Task: estimate the GGA-PBEsol result for calcium zirconium nitride (CaZrN2) (space group Imma).
Answer: formation energy from the elements -1.5 eV/atom

Q: What does TPSS give for molybdenum chromium silicide (Mo2CrSi6) (space group C222) (remark: doubtful: it includes the strain energy of another functional's geometry)?
A: The formation energy from the elements is -0.5 eV/atom.